Calculated properties

Compound & Space group & Theory & Result \\
\hline
Sc4BBr6 & Pbam & r2SCAN+rVV10 & avg. Bader charge (Sc) 1.68 e; avg. Bader charge (B) -2.39 e; avg. Bader charge (Br) -0.72 e \\
wolframite-type indium vanadate & - & r2SCAN meta-GGA & effective mass of holes at 7° to the a-axis 0.79 m₀; m$_h$* (7° from c*) 2.6 m₀; b-axis hole effective mass 6.0 m₀ \\
In14BiSb & Amm2 & r2SCAN meta-GGA & density of states at the Fermi level 0.42 per eV per atom \\
Ti$_2$Cr$_3$Mn & R$\bar{3}$m, #166 & r2SCAN meta-GGA & elastic modulus c$_{11}$ 328 GPa; elastic modulus c$_{12}$ 163 GPa; elastic modulus c$_{13}$ 121 GPa; elastic modulus c$_{33}$ 258 GPa; elastic modulus c$_{44}$ 83.9 GPa; elastic modulus c$_{14}$ 11.6 GPa \\
KEuCuH4 & P21/m & r2SCAN meta-GGA & effective electron mass in the b direction 0.60 m₀; conduction-band effective mass 3° off the bc-plane normal 0.72 m₀; electron m* at 3° relative to the c axis 0.93 m₀ \\
VRuRh & P6$_3$/mmc, #194 & r2SCAN meta-GGA & optical absorption per unit volume of a small spherical particle in water between 400 and 700 nm 5.4 μm²/μm³; optical absorption per unit volume of a small spherical particle in water between 700 and 1350 nm 1.8 μm²/μm³ \\
calcium zirconate & Cmcm, #63 & r2SCAN meta-GGA & effective mass of electrons 0.69 m₀ \\
BaPdScTe$_3$ & P2$_1$/m, #11 & r2SCAN+rVV10 & DOS at E$_F$ with SOC 0.31 per eV per atom \\
Pd2VO6 & P42/mnm & r2SCAN shifted to the HSE06 gap & RI (long-wavelength limit) 3.80; clamped-ion dielectric permittivity ε(∞) 14.5; index of refraction at 589 nm 3.82; static electronic birefringence 0.220; birefringence at 589 nm 0.459; photon energy hν at the 1 per micron onset of direct absorption 1.42 eV \\
Rb$_3$LaCl$_6$ & R$\bar{3}$, #148 & r2SCAN+rVV10 & energy offset between the first and second valence bands 0.00 eV \\
LaB$_2$O$_4$Cl & P$\bar{1}$, #2 & r2SCAN meta-GGA & avg. Bader charge (La) 2.27 e; avg. Bader charge (B) 2.43 e; avg. Bader charge (O) -1.60 e; avg. Bader charge (Cl) -0.75 e \\
SrZr$_4$(AsO$_4$)$_6$ & R$\bar{3}$, #148 & r2SCAN meta-GGA & B/G 1.34; v$_l$ 5.05 km s⁻¹; S-wave velocity V$_S$ 3.09 km s⁻¹; average speed of sound 3.41 km s⁻¹; Debye temperature θ$_D$ 402 K; lower limit of lattice thermal conductivity 0.98 W/m-K \\